| Formula | System | Method | Remark | Surface stress along the 5.22 Å cell edge (tensile positive) [N/m] | Surface stress in the in-plane direction orthogonal to the 5.22 Å edge of the surface cell (positive values tensile) [N/m] | Magnitude of the surface shear stress along the 5.22 Å cell edge [N/m] |
|---|---|---|---|---|---|---|
| polar o-phase (Pca21) HfO2 (011) film with 8 layers of metal ions and vacuum on both sides | 1 adsorbed H2O per face in a 37 Å² cell, negative face given 1 H⁺ taken from the positive face, polar direction c | r²SCAN+rVV10 | not checked against measurements | -0.49 | 2.14 | 0.22 |